Calculated properties

Q: What does r2SCAN meta-GGA give for Mn2AuC (space group P63/mmc)?
A: The mean Bader atomic volume of manganese is 9.5 Å^3, the mean Bader atomic volume of gold is 20.1 Å^3 and the mean Bader atomic volume of carbon is 10.0 Å^3.

Q: What does r2SCAN meta-GGA give for MoCrB2 (space group I41md)?
A: The plasma frequency ω$_{p}$ is 2.63 eV, the square root of the mean-square Fermi velocity is 2.28 ×10⁵ m/s, the ρ$_{0λ}$ product is 17.5 ×10⁻¹⁶ Ω m², the lowest free-carrier plasma energy is 2.59 eV, the largest intraband plasma frequency is 2.71 eV and the electrical resistivity times electron mean free path (ρ·λ) for transport along the best axis is 17.1 ×10⁻¹⁶ Ω m².

Q: What does r2SCAN meta-GGA give for ScTi2Mn9 (space group R-3m)?
A: The resistivity–mean free path product along the worst axis is 33.4 ×10⁻¹⁶ Ω m² and the transport spin polarisation is 37 %.

Task: estimate the r²SCAN+U result for monoclinic La$_{2}$MnO$_{5}$ (lanthanum manganese oxide) (space group P2$_{1}$/c).
Answer: electron effective mass m$_{e}$* along the c direction 0.33 mₑ, electron effective mass along the b axis 3.4 mₑ and electron effective mass m* parallel to the reciprocal axis a* 23 mₑ

Q: What does r2SCAN meta-GGA give for monoclinic Ba$_{2}$SrMoO$_{6}$ (barium strontium molybdenum oxide) (space group C2/m)?
A: The DOS effective mass m$_{d}$* of the conduction band is 1.3 mₑ, the effective density of states in the conduction band at 300 K is 3.6e+19 per cm³, the energy distance from the lowest conduction band to the next is 0.68 eV, the m$_{h}$* is 3.2 mₑ, the hole DOS mass m$_{dh}$ is 3.8 mₑ and the N$_{V}$ (300 K) is 1.8e+20 per cm³.

Task: estimate the r2SCAN meta-GGA result for rhombohedral YTaN$_{2}$ (yttrium tantalum nitride) (space group R$\bar{3}$m).
Answer: V/N 12.2 Å3/atom

Task: estimate the r2SCAN meta-GGA result for CaAgIn4 (space group Cmcm).
Answer: interband ε$_{2}$ at 3 eV 11 and interband ε$_{2}$ at 5 eV 3.2

Task: estimate the r2SCAN meta-GGA result for monoclinic Ag-Au compound Ag$_{8}$Au$_{3}$ (space group C2/m).
Answer: 450 nm reflectance 74 %, 550 nm reflectance 93 %, 633 nm reflectance 94 % and 650 nm reflectance 95 %

Q: What does r2SCAN meta-GGA give for rhombohedral rubidium hexafluorotantalate (RbTaF$_{6}$) (space group R$\bar{3}$)?
A: The calculated min. direct gap (incl. SOC) is 7.02 eV.

Task: estimate the r²SCAN+rVV10 result for trigonal Pu$_{2}$AsCl$_{2}$ (space group P$\bar{3}$m1).
Answer: magnitude of the spin contribution to the plutonium magnetic moment in the presence of SOC 4.85 Bohr magnetons and net μ$_{spin}$ (SOC) 10.70 μB per formula unit

Q: What does r²SCAN+rVV10 give for orthorhombic ZrGeTe$_{3}$Se (space group Cmc2$_{1}$)?
A: The hole DOS mass m$_{dh}$ is 0.82 mₑ, the N$_{V}$ (300 K) is 1.9e+19 per cm³ and the energy spacing of the two uppermost valence bands is 0.09 eV.

Q: What does r²SCAN+rVV10 give for cubic Cu$_{3}$ZrTe$_{4}$ (copper zirconium telluride) (space group P$\bar{4}$3m)?
A: The density of states at the Fermi level is 0.74 per eV per atom.

Q: What does r²SCAN+rVV10 give for C7H14N2O4 (space group P-1)?
A: The n(N 2p) per atom summed over filled states is 3.1 and the normalized first moment of the occupied N 2p projected density of states about the VBM is -5.87 eV.

Task: estimate the r2SCAN meta-GGA result for Cu8Ag (space group I4/mmm).
Answer: plasma frequency ω$_{p}$ 8.37 eV, square root of the mean-square Fermi velocity 10.7 ×10⁵ m/s, ρ$_{0λ}$ product 7.79 ×10⁻¹⁶ Ω m², lowest free-carrier plasma energy 8.30 eV, largest intraband plasma frequency 8.49 eV and electrical resistivity times electron mean free path (ρ·λ) for transport along the best axis 7.59 ×10⁻¹⁶ Ω m²

Task: estimate the r2SCAN meta-GGA result for tetragonal Rb-In-Bi compound Rb$_{2}$In$_{7}$Bi (space group P$\bar{4}$m2).
Answer: heat of formation -0.24 eV/atom

Q: What does r2SCAN meta-GGA give for monoclinic Ba-Ag-In compound Ba$_{3}$Ag$_{3}$In$_{8}$ (space group C2/m)?
A: The resistivity–mean free path product along the worst axis is 31.7 ×10⁻¹⁶ Ω m².

Task: estimate the r²SCAN+rVV10 result for cubic Ca$_{4}$As$_{2}$Te (space group Fd$\bar{3}$m).
Answer: mean Bader atomic volume of calcium 16.8 Å^3, mean Bader atomic volume of arsenic 51.8 Å^3 and mean Bader atomic volume of tellurium 72.4 Å^3

Q: What does r²SCAN+rVV10 shifted to the HSE06 gap give for monoclinic Cu$_{2}$MoO$_{4}$(SeO$_{3}$) (space group P2$_{1}$/c)?
A: The refractive index n (λ → ∞) is 2.04, the optical dielectric constant is 4.15, the refractive index at a wavelength of 589 nm is 2.10, the birefringence in the long-wavelength limit is 0.165, the Δn(589 nm) is 0.189 and the Abbe number V$_{d}$ is 21.

Task: estimate the r2SCAN meta-GGA result for rhombohedral Fe-Co compound Fe$_{6}$Co (space group R$\bar{3}$m).
Answer: heat of formation -0.07 eV/atom

Task: estimate the HSE06 hybrid DFT result for rhombohedral Na$_{3}$Tl$_{3}$CoO$_{8}$ (sodium thallium cobalt oxide) (space group R$\bar{3}$m).
Answer: calculated min. direct gap 1.87 eV and calculated E$_{gap}$ with SO coupling 1.81 eV

Q: What does r2SCAN meta-GGA give for monoclinic La-Rh-Zn compound La$_{2}$RhZn (space group P2$_{1}$/m)?
A: The average Bader charge of La is 1.20 e, the average Bader charge of Rh is -1.57 e and the average Bader charge of Zn is -0.82 e.

Task: estimate the r²SCAN+U result for cubic BaMn$_{3}$Cr$_{4}$O$_{12}$ (barium manganese chromium oxide) (space group Im$\bar{3}$).
Answer: B$_{0}$ 211 GPa

Q: What does r2SCAN meta-GGA give for orthorhombic Sr$_{3}$CdO$_{4}$ (strontium cadmium oxide) (space group Cmmm)?
A: The shortest Cd–O bond length is 2.48 Å and the shortest Sr–O bond length is 2.52 Å.

Q: What does r2SCAN meta-GGA give for tetragonal La-Mg-Rh compound La$_{2}$MgRh$_{2}$ (space group P4/mbm)?
A: The bandwidth of hyperbolic dispersion is 0.00 eV and the mean imaginary dielectric constant ε₂ due to interband transitions at wavelengths of 800 to 2500 nm is 40.